| Crystal | Symmetry | System | Functional | Remark | Result |
|---|---|---|---|---|---|
| S1 Se3 | P1 | - | rev-vdW-DF2 | - | calculated band gap 0.97 eV |
| bismuth sulfide Bi₃S₄ | R3̄m | - | rVV10 | - | volume 27.1 Å³/atom |
| As3 Ga1 In4 Sb2 | R3m | (112̄0) face, 8.7 Å thick | r2SCAN meta-GGA | - | electron affinity 3.94 eV |
| HfNbMnCo | F-43m | neutral Mn-on-Co antisite, 32-atom cell, from the pure elements | TM | doubtful: it includes the strain energy of another functional's geometry | defect formation energy 0.02 eV |
| ScNiSn | F-43m | - | PET-OMat-S (machine-learned potential) | - | longitudinal speed of sound in a polycrystal 4.537 km/s; transverse speed of sound in a polycrystal 2.055 km/s; elastic Debye temperature 256.1 K |
| cadmium mercury selenide CdHg₂Se₃ | Cc | (010) face, 19.5 Å thick | r2SCAN meta-GGA | - | ionization energy 5.55 eV |
| LaPd₆Cu₆ intermetallic | C2/m | neutral Pd monovacancy (site 1 of 3), supercell size: 26 atoms, reference: pure elements | PET-OMAD-S (machine-learned potential) | - | defect formation energy 1.29 eV |
| Ag1 Ge1 Si2 Sr2 | Fmmm | neutral O at an interstitial site, 24-atom host supercell | DFT (PBEsol) | doubtful: the average over energy may be far from the value at the Fermi level itself, and can even change the other way | density of states within about 0.4 eV of the Fermi level 0.267 states/eV per atom |
| Au₂AgZn₄ intermetallic | R3̄m | - | HSE06 hybrid DFT | - | density of states within about 0.2 eV of the Fermi level 0.226 states/eV per atom |
| Ge8 S3 Se4 Te1 | Pm | neutral Ge monovacancy (site 4 of 8), supercell size: 32 atoms, reference: pure elements | HSE06 hybrid DFT | doubtful: it includes the strain energy of another functional's geometry | defect formation energy 0.90 eV |
| MgLa₂Au₃Ga₄ intermetallic | P4̄m2 | neutral La monovacancy, supercell size: 30 atoms, reference: pure elements | r2SCAN meta-GGA | - | defect formation energy 4.24 eV |
| Cd4 Se3 Te1 | Pm | neutral antisite Te on the Cd sublattice (site 3 of 4), 32-atom host supercell | r²SCAN+rVV10 | - | calculated widest gap near the Fermi level 0.255 eV; calculated gap between filled and empty levels 0.255 eV |